First-principles data

| formula | symmetry | system | theory | result |
|---|---|---|---|---|
| trigonal Ti<sub>3</sub>IrRhIn<sub>3</sub> | P3, No. 143 | Co<sub>Rh</sub> defect, 1 in 6 | PBEsol | density of states within about 0.4 eV of the Fermi energy 0.616 states/eV per atom |
| rhombohedral Zr<sub>2</sub>Ti<sub>3</sub>Ir | R-3m, No. 166 | W<sub>Ti</sub> defect, 1 in 12 | PBEsol | ΔE<sub>sub</sub> 0.28 eV |